First-principles data

According to HSE06 ΔSCF on r2SCAN+rVV10 geometries, a W atom (bonded to 6 F, and to As of the surface) of intact adsorbed WF6 on bare GaAs(110) (coverage 0.74 per nm²) (remark: not checked against measurements; less sure, as electrons probably drifted into a level that the hole pulls down; less sure for a transition metal in a compound) has a ΔE$_{B}$(W 4f7/2) relative to W bound to 6 F in WF$_{6}$(g) of -4.95 eV. According to HSE06 ΔSCF on r2SCAN+rVV10 geometries, a W atom (in F5W; bonded to 5 F, and to 2 O of the surface) of reacted WF6 (split into F5W (on Ga and O) and F (on Ga)) on bare β-Ga2O3(010) (coverage 0.73 per nm²) (remark: not checked against measurements; the surface is metastable, as it has a lower form; other products may be lower; less sure, as electrons probably drifted into a level that the hole pulls down; less sure for a transition metal in a compound) has a ΔE$_{B}$(W 4f7/2) relative to W bound to 6 F in WF$_{6}$(g) of -3.04 eV.